DFT results

Na3OCl (Pm-3m, no. 221), (110) facet, top layer a half-occupied layer of Na, then NaOCl, from the bulk band edges; r2SCAN; electron affinity (EA): 0.4 eV
Cu2Cd0.667Mg0.333SiSe4 (Pmn2_1, no. 31), random substitutional alloy; r2SCAN; E_form: -0.5 eV/atom
Tl2TeO3 (P21/c), Tl on Te's site; r²SCAN+rVV10 with HSE06 band edges (remark: further charges may be stable); transition level (-/3-) above Ev: 1.67 eV; transition level (-/3-) below Ec: 1.42 eV
Zr2Nb2C3 (C2/m, no. 12), (20-1) facet, top layer Zr, then C; r2SCAN; work function Φ: 3.4 eV
bowieite (Rh2S3), (010) facet, top layer S, then 2 S; r2SCAN; outward relaxation of surface S atoms relative to the slab center: -0.06 Å
Ti6In2N (P-3m1, no. 164), (10-10) facet, top layer TiIn, then 2 Ti; r2SCAN; work function Φ: 4.4 eV
BaAg2SnS4 (I222), Ag and Ba on each other's sites, charge: 0; r2SCAN (remark: ends as another defect, in which an exchanged atom lies far from the site that it was given); antisite pair formation energy (nearby sites): 1.19 eV
MgAl2S4 (R-3m), Si on Al's site; r²SCAN+rVV10 with HSE06 band edges; spectral width of the emission at room temperature (h⁺ capture, initial q = -1): 0.56 eV
Cu2HfSe3 (C2/m, no. 12), As_Se, Wyckoff position 4i (0.25, 0, 0.22), at the chemical potential limit that most favours the defect; r²SCAN with HSE06 band edges; formation energy with the Fermi level at midgap: 0.66 eV
Mg6GaO8 (Fm-3m), neutral O vacancy, site 24e at 0.23 0 0, O-rich; r2SCAN; formation enthalpy: 0.5 eV
Ni3Pt (Pmmm), (010) surface, ending in half a plane of Ni over NiPt; r2SCAN; work function Φ: 4.7 eV
chalcopyrite ZnGeAs2, Al_Zn; r²SCAN with HSE06 band edges (remark: further charges may be stable); donor level (+/0) above Ev: 1.03 eV; donor level (+/0) below Ec: 0.00 eV
BaMo3O10 (P21/c), (100) surface, ending in 2 O over O, from the bulk band edges; r2SCAN; electron affinity (EA): 4.9 eV
Ag2W2O7 (P-1, no. 2), Va_O, lattice site 2i, frac. coords [0.17, 0.51, 0.7]; r²SCAN with HSE06 band edges (remark: further charges may be stable); transition level (2+/0) above Ev: 1.91 eV; transition level (2+/0) below Ec: 0.94 eV
zinc-blende ZnS (F-43m, no. 216), diffusion of interstitial Cr, charge state +1, unpaired electrons: 5; HSE06; energy barrier for three-dimensional migration: 0.57 eV
Sc2SeS2 (Immm), interstitial Se; r²SCAN with HSE06 band edges (remark: further charges may be stable); double acceptor level (-/2-) above Ev: 2.04 eV; double acceptor level (-/2-) below Ec: 0.09 eV
La2MgNiO6 (R-3, no. 148); r2SCAN; volume: 11 Å^3/atom
LaB3O6 (C2/c, no. 15), (110) facet, top layer O, then O and B, from the bulk band edges; r2SCAN; electron affinity (EA): 2.2 eV
Pr3AsS5Cl2 (Cc, no. 9); r2SCAN (remark: 4f levels left out); calculated minimum direct band gap: 2.61 eV
AgCuCdSiSe4 (I-4, no. 82), Va_Si, in the growth limit that most favours this defect; r²SCAN with HSE06 band edges (remark: further charges may be stable); defect formation energy ΔHD,q (q = +2, EF = EV): 2.34 eV; defect formation energy ΔHD,q (q = +1, EF = EV): 2.80 eV; defect formation energy ΔHD,q (q = 0, EF = EV): 3.27 eV; defect formation energy ΔHD,q (q = -1, EF = EV): 3.66 eV; defect formation energy ΔHD,q (q = -2, EF = EV): 4.74 eV; defect formation energy ΔHD,q (q = -3, EF = EV): 6.26 eV
CsScMo2O8 (P-3m1), interstitial O; r²SCAN with HSE06 band edges; zero-phonon transition energy for hole capture by the q = -1 defect: 3.34 eV; relaxation energy for hole capture in charge state -1: 2.46 eV
Ag3BiCd2O6 (C2/m), Li on Cd's site, in equilibrium with the phases into which the crystal would decompose; r²SCAN with HSE06 band edges (remark: further charges may be stable); defect formation energy ΔHD,q (q = -1, EF = EV): 1.61 eV
LiTlS (P4/nmm, no. 129); r²SCAN+rVV10 with HSE06 band edges (remark: only lower bounds); p-type Fermi-level pinning energy relative to the valence band maximum: -0.17 eV; n-type doping limit below the CBM: -0.08 eV
CdSn0.733Si0.267P2 (I-42d, no. 122), random substitutional alloy; r²SCAN+rVV10; average Sn–P nearest-neighbor distance: 2.51 Å; average Si–P nearest-neighbor distance: 2.27 Å
Mg4TeSe2S (P-4m2), (114) surface, ending in Mg2Se over TeS, from the bulk band edges; HSE06; ionization potential (IP): 6.1 eV
YSc3O (P2_1/c, no. 14), (10-1) facet, top layer YSc2O, then Sc; r2SCAN; work function Φ: 3.0 eV
rhombohedral Bi, (0001) facet, top layer Bi, then Bi; r²SCAN+rVV10; work function Φ: 4.1 eV; vs lab value: Bi (R-3m): work function 4.22 eV (relatively uncertain value, photoemission)
zinc-blende AlAs, Te_As-O_As associate; r2SCAN; metastable double donor level (2+/+) above Ev: 0.85 eV
orthorhombic W2C, dilute O_C; r2SCAN; enthalpy of dissolution per solute atom at saturation: 2.84 eV; solute relaxation volume: 0.9 Å³ per solute atom
Rh5Ga2As (Pbam), (010) surface, ending in half a plane of RhAs over Rh; r2SCAN; average surface stress (fxx + fyy)/2 (positive in tension): 2.6 N/m
double perovskite Sr2DyNbO6, Sr_Dy; r²SCAN with HSE06 band edges; non-4f unpaired-electron count for net charge +1: 0.00; non-4f unpaired-electron count for net charge 0: 1; non-4f unpaired-electron count for net charge -1: 0.00
KLaTiO4 (P4/nmm, no. 129), (001) facet, top layer K, then O; r2SCAN; surface energy: 0.2 J/m²